Relaxed structures from a DFT study of Ga on Al's site next to Zr on Al's site in Al2O3 (R-3c)

They can include metastable forms and reference structures, such as a clean host or a free molecule. Learned potentials proposed many of the starting structures, and made any amorphous part.

A periodic cell (Al74GaO114Zr, charge +1), relaxed in HSE06:
190
Lattice="4.7529 10.9763 -4.3267 7.1293 -9.6043 -4.3267 -11.8822 -1.372 -4.3267" pbc="T T T"
O -0.736 -1.479 -11.894
O 1.649 0.115 -11.904
O -0.921 1.365 -11.908
Al 0.005 -0.002 -11.062
Al -0.023 -2.729 -10.571
Al -2.376 1.335 -10.591
Al 2.393 1.366 -10.59
O -1.583 2.799 -9.753
O -3.916 4.087 -9.753
O -1.633 5.463 -9.753
O -1.649 -5.374 -9.732
O -3.831 -4.114 -9.738
O 0.909 -4.111 -9.728
O -1.656 -2.855 -9.729
O 3.091 -2.846 -9.711
O -4.029 -1.263 -9.732
O 0.722 -1.263 -9.73
O 5.486 -1.251 -9.73
O -1.454 -0.008 -9.729
O 3.302 0 -9.736
O 0.751 1.233 -9.745
O -4.031 1.252 -9.736
O 5.483 1.261 -9.738
O 3.107 2.854 -9.743
O 0.93 4.117 -9.736
Al -4.742 -5.483 -8.91
Al -0.008 -5.487 -8.885
Al -2.383 -1.378 -8.888
Al 2.37 -1.361 -8.885
Al 7.133 -1.366 -8.885
Al -4.844 2.688 -8.913
Al 0.093 2.695 -8.913
Al 4.75 2.739 -8.901
Al -2.381 6.967 -8.913
Al -4.735 -8.25 -8.429
Al -2.372 -4.116 -8.411
Al 2.375 -4.106 -8.394
Al -4.757 -0.015 -8.413
Al -0.006 -0.017 -8.411
Al 4.753 -0.002 -8.414
Al 9.502 -0.005 -8.411
Al 2.39 4.121 -8.413
Al -4.765 8.243 -8.413
Zr -2.377 4.116 -8.288
O -0.919 -9.597 -7.576
O -3.098 -8.347 -7.576
O -5.414 -6.744 -7.592
O -0.724 -6.746 -7.572
O -3.284 -5.483 -7.57
O 1.461 -5.488 -7.576
O -5.475 -4.223 -7.582
O -0.725 -4.228 -7.569
O 4.026 -4.23 -7.576
O -3.105 -2.641 -7.568
O 1.644 -2.631 -7.564
O 6.397 -2.638 -7.576
O -5.678 -1.372 -7.577
O -0.925 -1.377 -7.564
O 3.83 -1.369 -7.573
O 8.582 -1.375 -7.569
O -3.108 -0.136 -7.564
O 1.643 -0.117 -7.57
O 6.401 -0.116 -7.572
O -5.525 1.464 -7.58
O -0.725 1.493 -7.572
O 4.029 1.478 -7.576
O 8.775 1.469 -7.57
O 1.494 2.716 -7.58
O 6.201 2.74 -7.576
O 8.747 3.944 -7.592
O -5.476 3.997 -7.572
O 4.026 4.002 -7.577
O -7.861 5.605 -7.564
O 1.671 5.609 -7.564
O -5.694 6.876 -7.564
O -0.932 6.859 -7.572
O -3.1 8.169 -7.58
O -3.379 2.585 -7.537
O -0.55 4.014 -7.537
O -3.202 5.75 -7.537
Ga -7.13 -6.86 -6.854
Al -2.369 -6.864 -6.734
Al 2.374 -6.864 -6.735
Al -4.754 -2.737 -6.736
Al 0 -2.746 -6.725
Al 4.749 -2.74 -6.735
Al 9.502 -2.743 -6.725
Al -2.361 1.295 -6.686
Al -7.155 1.368 -6.73
Al 2.392 1.353 -6.731
Al 7.121 1.367 -6.734
Al -4.828 5.513 -6.686
Al 0.058 5.541 -6.686
Al 4.747 5.485 -6.736
Al -2.369 9.628 -6.731
Al -4.722 -5.468 -6.265
Al -7.133 -1.354 -6.263
Al 4.738 2.733 -6.263
Al 7.096 6.878 -6.265
Al 2.38 -9.606 -6.249
Al -0.002 -5.487 -6.249
Al 4.752 -5.488 -6.247
Al -2.378 -1.398 -6.244
Al 2.371 -1.375 -6.249
Al 7.13 -1.371 -6.249
Al -9.507 2.75 -6.249
Al -4.786 2.71 -6.224
Al 0.045 2.734 -6.224
Al -2.391 6.905 -6.224
Al 2.399 6.873 -6.244
O 3.101 -8.123 -5.419
O 0.919 -6.862 -5.414
O 5.672 -6.858 -5.405
O -1.645 -5.6 -5.405
O 3.106 -5.6 -5.405
O 7.859 -5.6 -5.419
O -8.784 -3.996 -5.409
O -4.02 -3.998 -5.402
O 0.725 -4.004 -5.412
O 5.478 -4.006 -5.405
O -6.197 -2.709 -5.419
O -1.453 -2.75 -5.403
O 3.296 -2.741 -5.419
O -8.779 -1.48 -5.416
O -4.021 -1.486 -5.404
O 0.725 -1.484 -5.405
O 5.479 -1.481 -5.414
O -6.405 0.117 -5.409
O -1.648 0.1 -5.401
O 3.102 0.109 -5.412
O -8.588 1.375 -5.412
O -3.834 1.357 -5.384
O 0.925 1.362 -5.403
O 5.67 1.371 -5.416
O -6.414 2.634 -5.403
O -1.649 2.644 -5.439
O 3.101 2.628 -5.409
O -4.017 4.222 -5.439
O 0.741 4.234 -5.384
O 5.444 4.221 -5.419
O -1.466 5.483 -5.439
O 3.296 5.494 -5.404
O 0.737 6.756 -5.401
O 5.472 6.751 -5.402
O 3.107 8.349 -5.402
O 0.922 9.603 -5.405
Al 4.75 -8.244 -4.583
Al -2.369 -4.118 -4.561
Al 2.366 -4.108 -4.583
Al -9.501 0.001 -4.574
Al -4.76 -0.01 -4.559
Al 0.002 -0.006 -4.558
Al 4.749 0.005 -4.574
Al -2.377 4.116 -4.556
Al 2.387 4.116 -4.559
Al 4.749 8.241 -4.561
Al 2.351 -6.867 -4.102
Al -4.736 -2.74 -4.084
Al -0.004 -2.739 -4.084
Al 4.759 -2.719 -4.102
Al -7.129 1.375 -4.087
Al -2.385 1.367 -4.067
Al 2.373 1.372 -4.087
Al 0.008 5.484 -4.067
Al 4.74 5.501 -4.084
O 1.641 -5.373 -3.255
O 3.793 -4.059 -3.265
O -0.915 -4.111 -3.241
O -3.099 -2.856 -3.237
O 1.636 -2.846 -3.244
O -5.475 -1.262 -3.243
O -0.73 -1.257 -3.243
O 4.024 -1.252 -3.25
O -3.297 -0.004 -3.237
O 1.451 0.003 -3.245
O -5.483 1.259 -3.246
O -0.732 1.267 -3.25
O 4.017 1.26 -3.249
O -3.104 2.859 -3.249
O 1.651 2.856 -3.246
O -0.925 4.116 -3.249
O 3.829 4.123 -3.243
O 1.651 5.38 -3.237
Al -2.376 -1.37 -2.399
Al 2.375 -1.362 -2.408
Al 0.004 2.746 -2.409
Al -0.001 -0.001 -1.922
O 0.919 -1.368 -1.078
O -1.649 -0.113 -1.085
O 0.729 1.484 -1.087

A periodic cell (Al74GaO114Zr, charge -1), relaxed in HSE06:
190
Lattice="4.7529 10.9763 -4.3267 7.1293 -9.6043 -4.3267 -11.8822 -1.372 -4.3267" pbc="T T T"
O -0.897 1.277 -11.999
O -0.731 -1.501 -11.905
O 1.666 0.102 -11.906
Al 0.024 -0.018 -11.069
Zr -2.377 4.116 -10.692
Al -0.008 -2.748 -10.577
Al -2.371 1.227 -10.628
Al 2.393 1.358 -10.58
O -1.404 2.506 -9.893
O -4.258 4.079 -9.893
O -3.814 -4.124 -9.756
O -1.438 -0.086 -9.752
O -1.637 -5.381 -9.737
O 0.918 -4.114 -9.728
O -1.647 -2.868 -9.734
O 3.096 -2.843 -9.7
O -4.033 -1.275 -9.729
O 0.74 -1.284 -9.738
O 5.483 -1.256 -9.727
O 3.31 -0.004 -9.734
O -4.029 1.237 -9.73
O 0.784 1.203 -9.723
O 5.481 1.259 -9.734
O 3.113 2.85 -9.746
O 0.942 4.125 -9.73
Al -4.741 -5.487 -8.912
Al 0.003 -5.489 -8.888
Al -2.381 -1.395 -8.887
Al 2.376 -1.368 -8.886
Al 7.126 -1.375 -8.888
Al -4.815 2.729 -8.887
Al 0.043 2.698 -8.887
Al 4.75 2.743 -8.897
Al -2.36 6.921 -8.887
Al -4.75 -8.243 -8.407
Al -2.354 -4.11 -8.422
Al 2.38 -4.109 -8.404
Al -4.749 0.005 -8.417
Al 0 -0.017 -8.421
Al 4.752 -0.004 -8.414
Al 9.499 -0.023 -8.422
Al 2.369 4.118 -8.417
Al -4.752 8.226 -8.417
Ga -2.377 4.116 -8.176
O -5.412 -4.159 -7.672
O -0.913 -9.6 -7.573
O -3.094 -8.359 -7.572
O -5.343 -6.712 -7.594
O -0.72 -6.749 -7.572
O -3.228 -5.467 -7.571
O 1.462 -5.489 -7.57
O -0.715 -4.225 -7.575
O 4.025 -4.229 -7.565
O -3.089 -2.627 -7.578
O 1.647 -2.631 -7.566
O 6.397 -2.639 -7.57
O -5.675 -1.351 -7.579
O -0.915 -1.38 -7.567
O 3.832 -1.368 -7.572
O 8.58 -1.385 -7.575
O -3.099 -0.125 -7.571
O 1.65 -0.123 -7.566
O 6.396 -0.119 -7.572
O 8.761 1.412 -7.571
O -5.522 1.467 -7.578
O 4.024 1.474 -7.573
O 1.489 2.717 -7.578
O 6.189 2.742 -7.572
O 8.74 3.866 -7.594
O 4.007 3.993 -7.579
O -7.868 5.597 -7.567
O 1.657 5.611 -7.571
O -5.689 6.862 -7.571
O -3.099 8.164 -7.578
O -0.716 1.461 -7.549
O -3.386 2.639 -7.493
O -5.508 4.005 -7.549
O -0.594 3.981 -7.493
O -3.152 5.728 -7.493
O -0.908 6.883 -7.549
Al -2.36 -6.875 -6.73
Al 2.376 -6.868 -6.725
Al 9.502 -2.751 -6.731
Al -4.75 -2.714 -6.742
Al 0.006 -2.743 -6.731
Al 4.745 -2.74 -6.725
Al -2.371 1.34 -6.711
Al -7.145 1.374 -6.731
Al 2.381 1.358 -6.731
Al 7.107 1.364 -6.73
Al -4.784 5.498 -6.711
Al 0.024 5.51 -6.711
Al 4.724 5.476 -6.742
Al -2.368 9.616 -6.731
Al 2.376 -9.609 -6.251
Al -4.632 -5.41 -6.301
Al -7.127 -1.35 -6.253
Al -2.37 -1.376 -6.25
Al 2.372 -1.37 -6.251
Al -9.503 2.746 -6.251
Al 4.731 2.736 -6.253
Al 2.376 6.868 -6.25
Al 7 6.927 -6.301
Al 0.007 -5.485 -6.248
Al 4.752 -5.488 -6.235
Al 7.127 -1.38 -6.248
Al -4.766 2.726 -6.227
Al 0.02 2.742 -6.227
Al -2.386 6.879 -6.227
O -6.222 -5.213 -5.566
O 3.097 -8.134 -5.428
O 0.918 -6.873 -5.424
O 5.677 -6.856 -5.404
O -1.633 -5.598 -5.402
O 3.105 -5.605 -5.404
O 7.871 -5.599 -5.428
O -8.798 -3.991 -5.403
O 0.724 -3.984 -5.43
O 5.474 -4.003 -5.404
O -3.96 -3.946 -5.425
O -6.188 -2.666 -5.397
O -1.447 -2.735 -5.407
O 3.289 -2.732 -5.428
O -8.779 -1.473 -5.419
O -4.012 -1.461 -5.411
O 0.724 -1.471 -5.41
O 5.471 -1.475 -5.424
O -6.406 0.125 -5.407
O -1.65 0.108 -5.401
O 3.102 0.111 -5.407
O -8.585 1.374 -5.407
O -3.84 1.359 -5.373
O 0.923 1.367 -5.4
O 5.664 1.367 -5.419
O -6.408 2.632 -5.4
O -1.651 2.632 -5.403
O 3.093 2.623 -5.407
O -4.026 4.229 -5.403
O 0.742 4.228 -5.373
O 5.402 4.207 -5.397
O -1.455 5.487 -5.403
O 3.27 5.489 -5.411
O 0.73 6.75 -5.401
O 5.396 6.776 -5.425
O 3.091 8.347 -5.407
O 0.91 9.595 -5.41
Al 4.746 -8.244 -4.585
Al -2.356 -4.108 -4.561
Al 2.368 -4.105 -4.585
Al -9.505 -0.001 -4.57
Al -4.758 -0.002 -4.559
Al -0.002 0.003 -4.562
Al 4.752 0.002 -4.57
Al -2.377 4.116 -4.552
Al 2.379 4.113 -4.559
Al 4.734 8.246 -4.561
Al 2.364 -6.858 -4.08
Al -4.739 -2.735 -4.094
Al -0.018 -2.728 -4.096
Al 4.759 -2.736 -4.08
Al -7.127 1.374 -4.088
Al -2.385 1.372 -4.077
Al 2.373 1.374 -4.088
Al 0.004 5.481 -4.077
Al 4.737 5.496 -4.094
O 1.553 -5.351 -3.346
O -0.935 -4.105 -3.251
O 3.73 -4.015 -3.267
O -3.102 -2.846 -3.24
O 1.594 -2.806 -3.245
O -5.472 -1.253 -3.24
O -0.738 -1.25 -3.249
O 4.031 -1.244 -3.246
O -3.299 -0.002 -3.239
O 1.451 0.007 -3.246
O -5.486 1.259 -3.245
O -0.732 1.266 -3.243
O 4.017 1.266 -3.247
O -3.104 2.857 -3.238
O 1.651 2.852 -3.245
O -0.923 4.116 -3.238
O 3.82 4.12 -3.24
O 1.65 5.376 -3.239
Al -2.382 -1.367 -2.404
Al 2.38 -1.35 -2.403
Al 0.006 2.748 -2.398
Al -0.007 0.005 -1.921
O 0.911 -1.359 -1.076
O -1.666 -0.125 -1.103
O 0.739 1.487 -1.097

A periodic cell (Al74GaO114Zr, charge +1), relaxed in DD-r2SCAN (32.2% exact exchange):
190
Lattice="4.7188 10.8976 -4.2966 7.0782 -9.5354 -4.2966 -11.797 -1.3622 -4.2966" pbc="T T T"
O -0.732 -1.468 -11.812
O 1.637 0.114 -11.822
O -0.914 1.355 -11.826
Al 0.005 -0.003 -10.985
Al -0.024 -2.71 -10.499
Al -2.359 1.326 -10.519
Al 2.376 1.356 -10.518
O -1.637 -5.336 -9.664
O -3.805 -4.085 -9.671
O 0.902 -4.082 -9.661
O -1.644 -2.834 -9.662
O -3.999 -1.256 -9.665
O 0.717 -1.255 -9.663
O 5.448 -1.243 -9.663
O -1.445 -0.008 -9.662
O 3.278 0 -9.668
O -4.002 1.242 -9.67
O 0.746 1.225 -9.678
O 5.444 1.253 -9.671
O -1.57 2.78 -9.687
O 3.085 2.833 -9.676
O -3.886 4.056 -9.687
O 0.924 4.087 -9.67
O -1.623 5.424 -9.687
O 3.068 -2.825 -9.643
Al -4.809 2.666 -8.852
Al 0.094 2.676 -8.852
Al -2.365 6.917 -8.852
Al -4.709 -5.445 -8.847
Al -0.008 -5.448 -8.823
Al -2.366 -1.369 -8.826
Al 2.353 -1.351 -8.823
Al 7.082 -1.356 -8.823
Al 4.717 2.719 -8.839
Al -4.702 -8.19 -8.371
Al -2.355 -4.087 -8.354
Al -4.723 -0.016 -8.356
Al -0.006 -0.017 -8.354
Al 4.72 -0.002 -8.356
Al 9.434 -0.005 -8.354
Al 2.375 4.091 -8.356
Al -4.731 8.184 -8.356
Al 2.358 -4.076 -8.337
Zr -2.36 4.086 -8.218
O -0.912 -9.528 -7.523
O -3.076 -8.286 -7.524
O -5.379 -6.696 -7.539
O -0.719 -6.699 -7.519
O -3.26 -5.444 -7.518
O 1.452 -5.449 -7.525
O -5.437 -4.193 -7.529
O -0.72 -4.197 -7.518
O 3.997 -4.199 -7.525
O -3.083 -2.624 -7.515
O 1.631 -2.613 -7.511
O 6.351 -2.621 -7.525
O -5.637 -1.363 -7.525
O -0.917 -1.367 -7.512
O 3.803 -1.36 -7.521
O 8.521 -1.366 -7.518
O -3.087 -0.137 -7.512
O 1.631 -0.116 -7.518
O 6.354 -0.116 -7.52
O -5.488 1.451 -7.529
O -0.721 1.482 -7.521
O 4.001 1.466 -7.523
O 8.711 1.458 -7.518
O -3.359 2.558 -7.486
O 1.487 2.695 -7.529
O 6.158 2.72 -7.524
O 8.686 3.919 -7.539
O -5.435 3.969 -7.52
O -0.536 3.986 -7.486
O 3.998 3.973 -7.525
O -7.804 5.564 -7.512
O 1.661 5.568 -7.512
O -3.185 5.716 -7.486
O -5.654 6.828 -7.512
O -0.924 6.808 -7.521
O -3.078 8.113 -7.529
Ga -7.079 -6.811 -6.797
Al -2.351 -6.815 -6.688
Al 2.358 -6.816 -6.688
Al -4.72 -2.718 -6.688
Al 0 -2.727 -6.678
Al 4.715 -2.721 -6.688
Al 9.434 -2.724 -6.678
Al 2.376 1.342 -6.683
Al -7.105 1.357 -6.683
Al 7.07 1.356 -6.688
Al 4.713 5.445 -6.688
Al -2.352 9.56 -6.683
Al -2.345 1.283 -6.639
Al -4.795 5.475 -6.639
Al 0.06 5.501 -6.639
Al 2.364 -9.538 -6.206
Al -4.688 -5.43 -6.222
Al -0.001 -5.448 -6.207
Al 4.718 -5.449 -6.205
Al -2.361 -1.39 -6.202
Al 2.354 -1.366 -6.206
Al 7.078 -1.363 -6.207
Al -7.082 -1.345 -6.221
Al -9.439 2.73 -6.206
Al -4.752 2.688 -6.183
Al 0.047 2.714 -6.183
Al 4.705 2.713 -6.221
Al 2.383 6.823 -6.202
Al 7.046 6.828 -6.222
Al -2.375 6.857 -6.183
O 3.08 -8.065 -5.382
O 0.912 -6.813 -5.376
O 5.631 -6.809 -5.368
O -1.632 -5.56 -5.368
O 3.084 -5.559 -5.368
O 7.803 -5.56 -5.382
O -8.721 -3.967 -5.373
O -3.991 -3.971 -5.365
O 0.721 -3.976 -5.374
O 5.44 -3.979 -5.368
O -6.154 -2.691 -5.381
O -1.444 -2.731 -5.365
O 3.272 -2.722 -5.382
O -8.716 -1.468 -5.379
O -3.992 -1.475 -5.367
O 0.72 -1.473 -5.368
O 5.44 -1.471 -5.376
O -6.359 0.114 -5.372
O -1.636 0.098 -5.364
O 3.081 0.107 -5.375
O -8.527 1.365 -5.375
O 0.918 1.352 -5.366
O 5.628 1.359 -5.379
O -6.367 2.615 -5.366
O -1.638 2.627 -5.406
O 3.079 2.609 -5.372
O -3.985 4.191 -5.406
O 5.406 4.19 -5.381
O -1.457 5.442 -5.406
O 3.272 5.454 -5.367
O 0.732 6.708 -5.364
O 5.433 6.703 -5.365
O 3.085 8.289 -5.365
O 0.915 9.534 -5.368
O -3.808 1.346 -5.347
O 0.737 4.203 -5.347
Al 4.716 -8.185 -4.55
Al -2.351 -4.089 -4.529
Al 2.35 -4.079 -4.55
Al -9.433 0.001 -4.542
Al -4.727 -0.011 -4.526
Al 0.002 -0.007 -4.526
Al 4.715 0.003 -4.542
Al -2.36 4.086 -4.524
Al 2.371 4.086 -4.526
Al 4.715 8.182 -4.529
Al 2.336 -6.818 -4.074
Al -4.703 -2.721 -4.057
Al -0.003 -2.72 -4.057
Al 4.724 -2.701 -4.074
Al -7.078 1.365 -4.06
Al 2.356 1.362 -4.06
Al 4.706 5.461 -4.057
Al -2.369 1.356 -4.04
Al 0.009 5.444 -4.04
O 1.629 -5.336 -3.232
O -0.906 -4.082 -3.218
O 3.769 -4.034 -3.242
O -3.077 -2.835 -3.215
O 1.625 -2.825 -3.222
O -5.435 -1.254 -3.221
O -0.725 -1.249 -3.221
O 3.994 -1.245 -3.227
O -3.273 -0.005 -3.215
O 1.441 0.003 -3.223
O -5.444 1.25 -3.224
O -0.727 1.258 -3.228
O 3.987 1.25 -3.227
O -3.082 2.837 -3.228
O 1.639 2.834 -3.224
O -0.917 4.086 -3.228
O 3.802 4.093 -3.221
O 1.639 5.342 -3.215
Al -2.358 -1.361 -2.382
Al 2.357 -1.353 -2.391
Al 0.004 2.725 -2.391
Al -0.001 -0.001 -1.91
O 0.911 -1.358 -1.072
O -1.636 -0.112 -1.078
O 0.724 1.472 -1.08

A periodic cell (Al74GaO114Zr, charge -1), relaxed in DD-r2SCAN (32.2% exact exchange):
190
Lattice="4.7188 10.8976 -4.2966 7.0782 -9.5354 -4.2966 -11.797 -1.3622 -4.2966" pbc="T T T"
O -0.889 1.267 -11.913
O -0.725 -1.49 -11.821
O 1.655 0.1 -11.822
Al 0.025 -0.019 -10.99
Al -2.353 1.216 -10.552
Zr -2.36 4.086 -10.614
Al -0.007 -2.73 -10.503
Al 2.377 1.348 -10.507
O -1.392 2.478 -9.815
O -4.236 4.053 -9.815
O -1.624 -5.343 -9.669
O -3.786 -4.094 -9.687
O 0.911 -4.085 -9.659
O -1.634 -2.848 -9.665
O -4.003 -1.267 -9.66
O 0.736 -1.277 -9.67
O 5.444 -1.248 -9.658
O -1.427 -0.089 -9.683
O 3.287 -0.005 -9.665
O -3.999 1.229 -9.66
O 0.782 1.193 -9.654
O 5.443 1.251 -9.665
O 3.091 2.829 -9.677
O 0.935 4.095 -9.66
O 3.075 -2.823 -9.633
Al -4.705 -5.448 -8.847
Al 0.003 -5.45 -8.825
Al -2.363 -1.385 -8.824
Al 2.36 -1.359 -8.823
Al 7.075 -1.365 -8.825
Al -4.783 2.708 -8.824
Al 0.045 2.677 -8.824
Al 4.716 2.723 -8.833
Al -2.342 6.874 -8.824
Al -2.337 -4.08 -8.364
Al -4.714 0.004 -8.358
Al 0.001 -0.018 -8.362
Al 4.718 -0.004 -8.356
Al 9.432 -0.024 -8.363
Al 2.353 4.089 -8.358
Al -4.718 8.166 -8.358
Al -4.715 -8.185 -8.348
Al 2.363 -4.08 -8.345
Ga -2.36 4.086 -8.116
O -5.372 -4.128 -7.616
O -0.905 -9.533 -7.52
O -3.071 -8.299 -7.519
O -5.299 -6.665 -7.539
O -0.715 -6.702 -7.518
O -3.202 -5.427 -7.517
O 1.453 -5.449 -7.516
O -0.709 -4.194 -7.521
O 3.996 -4.198 -7.511
O -3.067 -2.608 -7.524
O 1.636 -2.613 -7.513
O 6.351 -2.62 -7.516
O -0.907 -1.37 -7.513
O 3.806 -1.358 -7.519
O 8.519 -1.376 -7.522
O -5.633 -1.341 -7.525
O -3.076 -0.122 -7.518
O 1.638 -0.122 -7.513
O 6.35 -0.118 -7.518
O -0.709 1.448 -7.493
O 8.698 1.399 -7.517
O -5.479 1.457 -7.523
O 3.994 1.463 -7.52
O 1.477 2.7 -7.523
O 6.145 2.722 -7.519
O 8.674 3.834 -7.539
O -5.47 3.976 -7.493
O 3.977 3.965 -7.525
O -7.812 5.556 -7.513
O 1.643 5.57 -7.518
O -5.646 6.811 -7.518
O -0.901 6.835 -7.493
O -3.077 8.103 -7.523
O -3.355 2.629 -7.441
O -0.6 3.954 -7.441
O -3.125 5.677 -7.441
Al -2.342 -6.826 -6.682
Al 2.359 -6.819 -6.676
Al -4.715 -2.693 -6.693
Al 0.007 -2.724 -6.682
Al 4.711 -2.721 -6.676
Al 9.434 -2.732 -6.682
Al -2.353 1.332 -6.663
Al 2.363 1.348 -6.682
Al -7.092 1.365 -6.682
Al 7.056 1.354 -6.682
Al 4.69 5.436 -6.693
Al -4.749 5.458 -6.663
Al 0.023 5.469 -6.663
Al -2.35 9.545 -6.682
Al -4.596 -5.371 -6.256
Al 6.948 6.878 -6.256
Al 2.359 -9.54 -6.208
Al 0.007 -5.446 -6.204
Al 4.718 -5.449 -6.19
Al -2.352 -1.366 -6.206
Al 2.355 -1.36 -6.208
Al 7.077 -1.371 -6.204
Al -7.075 -1.339 -6.21
Al -9.434 2.726 -6.208
Al -4.731 2.708 -6.184
Al 0.019 2.722 -6.184
Al 4.697 2.716 -6.21
Al -2.368 6.829 -6.184
Al 2.358 6.819 -6.206
O -6.169 -5.169 -5.518
O 3.075 -8.076 -5.39
O 0.91 -6.823 -5.385
O 5.636 -6.807 -5.365
O -1.621 -5.557 -5.363
O 3.083 -5.564 -5.365
O 7.816 -5.559 -5.39
O -8.734 -3.962 -5.364
O 0.719 -3.956 -5.391
O 5.436 -3.975 -5.365
O -3.929 -3.916 -5.387
O -1.437 -2.715 -5.368
O 3.265 -2.712 -5.39
O -6.144 -2.644 -5.357
O -8.715 -1.462 -5.38
O 0.72 -1.459 -5.372
O 5.432 -1.464 -5.385
O -3.982 -1.448 -5.373
O -6.358 0.124 -5.369
O -1.637 0.107 -5.363
O 3.08 0.109 -5.369
O -8.524 1.364 -5.369
O 0.916 1.358 -5.362
O 5.622 1.357 -5.38
O -6.361 2.614 -5.362
O -1.638 2.614 -5.364
O 3.071 2.605 -5.369
O -3.996 4.198 -5.364
O 5.361 4.175 -5.357
O -1.445 5.447 -5.364
O 3.245 5.449 -5.373
O 0.725 6.702 -5.363
O 5.355 6.729 -5.387
O 3.069 8.287 -5.368
O 0.903 9.526 -5.372
O -3.812 1.351 -5.337
O 0.736 4.196 -5.337
Al 4.712 -8.186 -4.55
Al 2.351 -4.075 -4.55
Al -2.338 -4.078 -4.527
Al -9.436 -0.001 -4.536
Al -4.723 -0.001 -4.526
Al -0.002 0.003 -4.528
Al 4.718 0.002 -4.536
Al -2.36 4.086 -4.517
Al 2.362 4.083 -4.526
Al 4.7 8.187 -4.527
Al 2.347 -6.809 -4.051
Al -4.704 -2.715 -4.065
Al -0.018 -2.708 -4.067
Al 4.726 -2.715 -4.051
Al -7.075 1.364 -4.059
Al 2.356 1.364 -4.059
Al 4.702 5.457 -4.065
Al -2.367 1.362 -4.049
Al 0.003 5.442 -4.049
O 1.542 -5.313 -3.32
O -0.928 -4.076 -3.228
O 3.702 -3.981 -3.243
O -3.08 -2.824 -3.216
O 1.581 -2.784 -3.221
O -5.433 -1.245 -3.216
O -0.733 -1.241 -3.225
O 4.003 -1.235 -3.222
O -3.275 -0.001 -3.216
O 1.441 0.008 -3.222
O -5.446 1.251 -3.222
O -0.726 1.258 -3.219
O 3.988 1.258 -3.223
O -3.082 2.836 -3.214
O 1.639 2.831 -3.222
O -0.916 4.087 -3.214
O 3.794 4.09 -3.216
O 1.637 5.338 -3.216
Al -2.364 -1.356 -2.385
Al 2.363 -1.34 -2.385
Al 0.006 2.728 -2.379
Al -0.007 0.005 -1.907
O 0.904 -1.349 -1.067
O -1.653 -0.123 -1.094
O 0.734 1.476 -1.088
